Computed values

Compound; Case; Functional; Result
fourth transition state in the aqueous cleavage of the Si-O bond of Si(NH2)3-OSiH3 (a cluster model of silicon oxynitride) by HO2⁻ (keeping its O-O bond); "3 further explicit waters, etchant at 1 mol/L, associative path; at this point: Si-O breaks"; B3LYP-D4/C-PCM; "d(Si–O) for the bond to the leaving group 2.493 angstrom; unsigned wavenumber of the imaginary mode 106 cm^-1"
second intermediate of Si-O bond breaking in the aqueous etching of SiO2 by HF (modeled with the Si(OH)2F-OSi(OH)3 cluster); "1 further explicit water, etchant at 1 mol/L, associative path; at this point: adduct"; B3LYP-D4/C-PCM; d(Si–O) for the bond to the leaving group 1.637 angstrom
first transition state in the aqueous cleavage of the Si-O bond of Si-OH at a corner of the cube Si8O12, whose other corners bear H (a cluster model of SiO2) by water; "3 further explicit waters, in pure water, associative path; at this point: Si-O forms"; B3LYP-D4/C-PCM; "d(Si–O) for the bond to the leaving group 1.652 angstrom; unsigned wavenumber of the imaginary mode 118 cm^-1; length of the forming Si–O bond 2.260 angstrom; angle between the incoming and leaving groups at the reaction center 78 degrees"
TS2 for Si–O cleavage in Si(OH)2F-OSiH3 (SiO2 cluster model) by F⁻ in water; "no further explicit waters, etchant at 1 mol/L, associative path; at this point: Si-O breaks"; B3LYP-D4/C-PCM; "d(Si–O) for the bond to the leaving group 2.568 angstrom; unsigned wavenumber of the imaginary mode 136 cm^-1"
gas-phase formation of SiBr2(OH)2 and HBr from SiBr3OH and H2O by protonolysis; -; ωB97X-D3(BJ); "d(Si–O) of the new bond in the first product 1.62 angstrom; Si-O Mayer BO (bond formed, product 1) 1.33; partial atomic charge (Hirshfeld) on Si in product 1 0.43 e; H-Br bond length in the second product (bond formed by the reaction) 1.42 angstrom; Mayer bond order (MBO) of the newly formed H–Br bond in the second product 0.99"
the second intermediate in the aqueous cleavage of the Si-O bond of SiF3-OSi(OH)3 (a cluster model of SiO2) by acid hydrolysis with H3O⁺; "2 further explicit waters, etchant at 1 mol/L, associative path; at this point: adduct"; B3LYP-D4/C-PCM; d(Si–O) for the bond to the leaving group 1.692 angstrom
second transition state in the aqueous cleavage of the Si-O bond of Si(NH2)3-OSiH3 (a cluster model of silicon oxynitride) by H3PO4 with H3O⁺; "3 further explicit waters, etchant at 1 mol/L, its parts already together, associative path; at this point: 2 H transfers"; B3LYP-D4/C-PCM; "d(Si–O) for the bond to the leaving group 1.627 angstrom; unsigned wavenumber of the imaginary mode 424 cm^-1"
intermediate state in Si-O bond cleavage by H3PO4(aq) in SiO2 modeled as the cluster Si(OSiH3)(OH)2-OSiH3; "no further explicit waters, etchant at 1 mol/L, associative path; at this point: adduct"; B3LYP-D4/C-PCM; d(Si–O) for the bond to the leaving group 2.018 angstrom
first intermediate in the aqueous cleavage of the Si-O bond of Si(CH2OH)(OH)2-OSiH3 (a cluster model of a low-k film or a silane's monolayer) by H3PO4; "3 further explicit waters, etchant at 1 mol/L, associative path; at this point: adduct"; B3LYP-D4/C-PCM; d(Si–O) for the bond to the leaving group 1.737 angstrom
first transition state in the aqueous cleavage of the Si-O bond of SiF-O at a bridgehead of the cage Si(OSiH2O)3SiH (a cluster model of SiO2) by F⁻; "3 further explicit waters, etchant at 1 mol/L, associative path; at this point: Si-F forms"; B3LYP-D4/C-PCM; "d(Si–O) for the bond to the leaving group 1.660 angstrom; unsigned wavenumber of the imaginary mode 142 cm^-1; length of the forming Si–F bond 2.368 angstrom; angle between the incoming and leaving groups at the reaction center 177 degrees"
second transition state in the aqueous cleavage of the Si-O bond of Si(CH2CH2CF3)(CH3)2-OSiH3 (a cluster model of a silylated oxide or low-k film) by HF2⁻; "3 further explicit waters, etchant at 1 mol/L, associative path; at this point: Si-O breaks and H transfer"; B3LYP-D4/C-PCM; "d(Si–O) for the bond to the leaving group 2.336 angstrom; unsigned wavenumber of the imaginary mode 108 cm^-1"
TS2 for Si–O cleavage in Si(OSiH3)2(OH)-OH (SiO2 cluster model) by H3PO4 + H3O⁺ in water; "3 further explicit waters, etchant at 1 mol/L, its parts already together, associative path; at this point: Si-O breaks"; B3LYP-D4/C-PCM; "d(Si–O) for the bond to the leaving group 2.207 angstrom; unsigned wavenumber of the imaginary mode 89 cm^-1"
the fifth transition state in the aqueous cleavage of the Si-O bond of Si(NH2)3-OSiH3 (a cluster model of silicon oxynitride) by HF with H3PO4; "3 further explicit waters, etchant at 1 mol/L, its parts already together, associative path; at this point: Si-O breaks and 2 H transfers"; B3LYP-D4/C-PCM; "d(Si–O) for the bond to the leaving group 2.921 angstrom; unsigned wavenumber of the imaginary mode 66 cm^-1"